First-principles data

Compound & Space group & Method & Result \\
\hline
TlMnBrCl2 & No. 123 & r²SCAN+U+rVV10 & energy of formation -1.34 eV per atom \\
MnScInS3 & Cmcm & r2SCAN & log moment slope with log volume -0.02; hydrostatic bulk modulus 21.4 GPa \\
Sr2IBr3 & No. 166 & r²SCAN+rVV10 shifted to the HSE06 gap & refractive index at long wavelengths 1.77; electronic permittivity 3.15; refractive index at 589 nm 1.81; birefringence at long wavelengths 0.021; birefringence at 589 nm 0.021; Abbe number 31 \\
Cu2F3 & No. 44 & r2SCAN & net moment 0.20 μB per atom \\
MnAu4Ga & P-1 & r2SCAN & sizes of spin moments (with spin-orbit coupling, Mn) 4.21 μB \\
Ba3Ce2O5Cl2 & I4/mmm & HSE06 & sizes of the largest moments within atomic spheres (Ce) 0.90 μB \\
Rb6H4Se & No. 63 & r²SCAN+rVV10 & mean Bader charge (Rb) 0.76 e; mean Bader charge (H) -0.77 e; mean Bader charge (Se) -1.50 e \\
Ni12Sn3Si & No. 123 & r2SCAN & states at the Fermi level per eV per atom of its element (Ni 3d) 0.48; states at the Fermi level per eV per atom of its element (Sn 5s) 0.004; states at the Fermi level per eV per atom of its element (Sn 5p) 0.075; states at the Fermi level per eV per atom of its element (Si 3p) 0.076 \\